Computed values

titanium diboride in P6/mmm, silicon at the boron position | r2SCAN meta-GGA (remark: not checked against measurements; may not be converged with the cell's size) | solution energy (against bulk Si and bulk B): 3.18 eV
InGaZnO4 in P2/m, Ga on Zn's site next to a vacancy of In, Ga and Zn ordered in rows, charge -1, spin 1/2, on the In site with 6 O at a mean 2.19 Å, about Cs symmetry, nucleus: Ga with 5 O at 1.85 to 2.17 Å, 4.63 Å from the atom with the most spin, mean of 2 alike | HSE06 hybrid DFT (remark: the isotropic part lacks core polarization) | isotropic ⁶⁹Ga hyperfine coupling a: -2.80 MHz | axial ⁶⁹Ga hyperfine coupling b (A∥ = a + 2b): 0.25 MHz